DFT-r2SCAN gives La2BiTe (R-3m) a lattice parameter a of 4.658 Å and a lattice parameter c of 22.75 Å.
DFT-r2SCAN predicts that a neutral Nᵢ center in Pt₃CaB (No. 187) (calculated in a cell of 30 atoms) has a maximum host-atom displacement of 0.476 Å.
optB88-vdW predicts that an In_Co center in Co₂Ta (No. 227) (1 of 16 replaced) (remark: doubtful: it includes the strain energy of another functional's geometry) has an energy of substitution of 1.7 eV.
DFT-r2SCAN gives Pb₅Ba₃ (No. 63) a formation energy from the elements of -0.7 eV per atom.
DFT-PBEsol gives the Ga₂AuIrLa (100) surface (No. 129) (4.3-Å-thick slab) a WF of 3.3 eV.
OFR2 gives a (10-10) film of Pd6Sn2Si (about 12 Å thick (on the ordered crystal's own axes)) a density of states within about 0.2 eV of the Fermi energy of 0.314 states/eV per atom.
DFT (LDA) gives Nb2W6Mo3 (C2/m) a density of states within about 0.4 eV of the Fermi energy of 0.510 states/eV per atom.
DFT (LDA) predicts that AlY₂LaO₆ (No. 146) (remark: doubtful: it includes the strain energy of another functional's geometry) has a formation energy from the elements of -3.7 eV per atom.
HLE16 predicts that SrGe2I5Br (Cm) (remark: doubtful) has a hole effective mass (harmonic mean over directions) of 1.773 m_e.
DFT (LDA) predicts that the Al₂Ru (100) surface (No. 70) (5.9-Å-thick slab) has a WF of 4.6 eV.
PET-OMat-S (machine-learned potential) predicts that P substituting for C (next to 1 Mo and 3 Si) in WMoSi3C5 (R3m) (1 in 20) has an energy of substitution of 0.4 eV.
MACE-MPA-0 (machine-learned potential) gives the Pd₃Co₄ (010) surface (No. 71) (8.8-Å-thick slab) a surface energy of 1.9 J/m^2.
DFT-r2SCAN predicts that BaSO4 (Pnma) has a formation energy from the elements of -2.5 eV per atom. In experiments on BaSO4 (Pnma), the formation enthalpy is -1465 kJ/mol (298.15 K).
DFT (LDA) gives the ScO (112̄0) surface (No. 166) (13.1-Å-thick slab) (remark: doubtful: it includes the strain energy of another functional's geometry) a surface energy of 1.4 J/m^2.
DFT-HSE06 gives a H_O center (site 1 of 3) in GeGa₂O₄ (No. 40) (1 of 24 replaced) an energy of substitution of 4.5 eV.
r2SCAN+D3(BJ)-ATM gives the ZnCu₂Sr₂O₂S₂ (100) surface (No. 139) (6.0-Å-thick slab) a calculated Eg^dir of 0.742 eV.
WC predicts that an Y_Mg center in wolframite-type WMgO₄ (No. 13) (1 of 4 replaced) has a total spin moment ms of the cell of 1 μB and a maximum atom-resolved spin moment of 0.468 μB.
DFT (LDA) gives Cs2TeI6 (Fm-3m) a calculated largest energy gap near the Fermi level of 1.218 eV and a calculated gap between the highest occupied and lowest unoccupied levels of 1.218 eV. As measured, Cs2TeI6 (Fm-3m) has an optical gap of 1.59 eV (approximate, UV-visible diffuse reflectance).
DFT-HSE06 predicts that ZnC₄H₄O₄ (No. 5) has a calculated largest energy gap near the Fermi level of 6.971 eV and a calculated gap between the highest occupied and lowest unoccupied levels of 6.971 eV.
r2SCAN+rVV10 gives the SnZnRhRu (110) surface (No. 216) (4.4-Å-thick slab) a WF of 4.8 eV.
DFT-r2SCAN predicts that the (010) surface of Ga3BNAs3 (Cm) (7.3 Å film) has an E_vac − E_VBM of 5.2 eV.
DFT-r2SCAN predicts that Sc substituting for Au in purple plague (AuAl2) (Fm-3m) (1 in 16) (remark: doubtful) has a density of states within about 0.4 eV of the Fermi energy of 0.287 states/eV per atom.
SOGGA predicts that the SnNiAuIn (010) surface (No. 12) (10.3-Å-thick slab) has a density of states within about 0.2 eV of the Fermi energy of 0.534 states/eV per atom.
DFT-PBEsol predicts that the ZnCaBa (010) surface (No. 12) (6.7-Å-thick slab) has a density of states within about 0.2 eV of the Fermi energy of 1.193 states/eV per atom.